Calculated properties

Crystal & Symmetry & System & Theory & Remark & Result \\
\hline
NbW3S8 & - & sheet, -1.2% uniaxial strain along a shortest lattice vector & PET-MAD-S 1.6 (machine-learned potential) & - & strain-induced change in total energy 1.362 meV per atom; 2D uniaxial stress σ (positive in tension) -1.343 N/m \\
Ta2TiC3 & #164 & -2.25% biaxial strain in the (11-20) plane, other dimensions held & PBE & - & strain-induced change in total energy 26.50 meV per atom; half-trace of the in-plane stress tensor (compression negative) -18.15 GPa \\
wurtzite cadmium(II) selenide & - & +1% uniaxial strain along [0001] & PBEsol & - & strain-induced change in total energy 0.470 meV per atom; uniaxial stress (tension positive) 0.603 GPa \\
HfWO5 & #5 & +1.2% biaxial strain in the (100) plane & r2SCAN & - & strain-induced change in total energy 2.738 meV per atom; half-trace of the in-plane stress tensor (compression negative) 3.332 GPa \\
TiTaAl6 & #65 & +1.5% biaxial strain in the (010) plane & EAM (force field) & doubtful: it relaxed to a cell whose proportions differ from the given one's by over 8% & strain-induced change in total energy 1.557 meV per atom; half-trace of the in-plane stress tensor (compression negative) 0.978 GPa \\
NaY2FeO6 & #148 & +3% uniaxial strain along [0001], other dimensions held & PET-OMat-S (machine-learned potential) & - & strain-induced change in total energy 4.189 meV per atom; uniaxial stress (tension positive) 3.522 GPa \\
WMoReS6 & - & ultrathin sheet, +2.4% uniaxial strain in its plane, at right angles to a shortest lattice vector & PET-OMat-S (machine-learned potential) & - & strain-induced change in total energy 6.260 meV per atom; 2D uniaxial stress σ (positive in tension) 2.763 N/m \\
CdS & P63/mmc & +2% uniaxial strain along [11-20], other dimensions held & MACE-MPA-0+D3(BJ) (machine-learned potential) & - & strain-induced change in total energy 2.774 meV per atom; uniaxial stress (tension positive) 2.137 GPa \\
ordered Mg0.5Cd0.5SnO3 & #146 & +4.5% uniaxial strain along [0001], other dimensions held & PET-OMAD-S+D3(BJ) (machine-learned potential) & - & strain-induced change in total energy 13.46 meV per atom; uniaxial stress (tension positive) 7.932 GPa \\
rocksalt titanium(III) nitride & - & +1.6% biaxial strain in the (111) plane & GFN1-xTB (tight binding) & - & strain-induced change in total energy 6.152 meV per atom; half-trace of the in-plane stress tensor (compression negative) 5.900 GPa \\
TaNbO5 & #11 & +3% biaxial strain in the (001) plane & PBE & - & strain-induced change in total energy 32.77 meV per atom; half-trace of the in-plane stress tensor (compression negative) 12.33 GPa \\
Al12As9SbP2 & Pm & +2.4% biaxial strain in the (010) plane & r2SCAN & doubtful: it includes the strain energy of another functional's geometry & strain-induced change in total energy 21.94 meV per atom \\
MgBeZn2S4 & #160 & +2.4% uniaxial strain along [1-100] & PET-MAD-S 1.6 (machine-learned potential) & - & strain-induced change in total energy 2.782 meV per atom; uniaxial stress (tension positive) 2.000 GPa \\
K2Hf2O5 & Pnna & -2.25% biaxial strain in the (001) plane, other dimensions held & PET-MAD-S 1.6 (machine-learned potential) & - & strain-induced change in total energy 13.70 meV per atom; half-trace of the in-plane stress tensor (compression negative) -6.802 GPa \\
GeSSe & #156 & -2.4% biaxial strain in the (0001) plane, other dimensions held & PBE+D3 & - & strain-induced change in total energy 12.38 meV per atom; half-trace of the in-plane stress tensor (compression negative) -4.002 GPa \\
AlBN2 & R3m & -1% biaxial strain in the (0001) plane & LDA & - & strain-induced change in total energy 3.178 meV per atom; half-trace of the in-plane stress tensor (compression negative) -6.298 GPa \\
InGa4AlN6 & #8 & -1% biaxial strain in the (010) plane & GFN1-xTB (tight binding) & - & strain-induced change in total energy 1.561 meV per atom; half-trace of the in-plane stress tensor (compression negative) -1.860 GPa \\
ordered W0.75Mo0.25Fe2 & #156 & -1% biaxial strain in the (10-10) plane & EAM (force field) & - & strain-induced change in total energy 3.227 meV per atom; half-trace of the in-plane stress tensor (compression negative) -4.048 GPa \\
Al3V3N8 & #174 & -1.6% uniaxial strain along [1-100] & PBEsol & - & strain-induced change in total energy 1.027 meV per atom; uniaxial stress (tension positive) -1.587 GPa \\
ordered ZnSn0.5Ge0.5O3 & #146 & -0.75% biaxial strain in the (10-10) plane & MACE-MPA-0+D3(BJ) (machine-learned potential) & - & strain-induced change in total energy 1.187 meV per atom; half-trace of the in-plane stress tensor (compression negative) -2.405 GPa \\
ordered ZnS0.5Se0.5 & #115 & -1% biaxial strain in the (001) plane & LDA & - & strain-induced change in total energy 1.395 meV per atom; half-trace of the in-plane stress tensor (compression negative) -0.975 GPa \\
ordered Mg0.5Zn0.5S0.5Se0.5 & #156 & +3% biaxial strain in the (0001) plane, other dimensions held & PBE & - & strain-induced change in total energy 14.60 meV per atom; half-trace of the in-plane stress tensor (compression negative) 3.238 GPa \\
ordered In0.6Ga0.4P0.2As0.8 & #44 & +6.75% shear strain between [001] and [010] & PET-MAD-S 1.6+D3(BJ) (machine-learned potential) & - & strain-induced change in total energy 14.98 meV per atom; shear stress σs 2.857 GPa \\
PdPtGeSi & Pm & -4.5% biaxial strain in the (100) plane & PW91 & doubtful: it includes the strain energy of another functional's geometry & strain-induced change in total energy 47.55 meV per atom \\
wurtzite gallium mononitride & - & +1% uniaxial strain along [0001] & PBE & - & strain-induced change in total energy 1.219 meV per atom; uniaxial stress (tension positive) 3.232 GPa \\
MnSnBi & #69 & -2.25% biaxial strain in the (010) plane, other dimensions held & MACE-MPA-0 (machine-learned potential) & - & strain-induced change in total energy 8.986 meV per atom; half-trace of the in-plane stress tensor (compression negative) -3.034 GPa \\
Sr2HfSnO6 & P4/m & +1.6% uniaxial strain along [100] & SevenNet-0 (machine-learned potential) & - & strain-induced change in total energy 2.026 meV per atom; uniaxial stress (tension positive) 2.942 GPa \\
ScTlS2 & P63/mmc & +2.4% biaxial strain in the (10-10) plane & PET-OMat-S (machine-learned potential) & - & strain-induced change in total energy 8.378 meV per atom; half-trace of the in-plane stress tensor (compression negative) 2.281 GPa \\
Y3C2Br & P-3m1 & -1.5% biaxial strain in the (0001) plane & PET-OMat-S (machine-learned potential) & - & strain-induced change in total energy 5.541 meV per atom; half-trace of the in-plane stress tensor (compression negative) -3.085 GPa \\
L10 NiFe & P4/mmm & +0.5% biaxial strain in the (001) plane & EAM (force field) & - & strain-induced change in total energy 0.261 meV per atom; half-trace of the in-plane stress tensor (compression negative) 0.790 GPa \\
elemental selenium & #152 & -0.8% biaxial strain in the (0001) plane & PBE+D3 & - & strain-induced change in total energy 0.710 meV per atom; half-trace of the in-plane stress tensor (compression negative) -0.228 GPa \\
SiGe & Ama2 & +1.6% uniaxial strain along [100], other dimensions held & r2SCAN & - & strain-induced change in total energy 2.796 meV per atom; uniaxial stress (tension positive) 2.726 GPa \\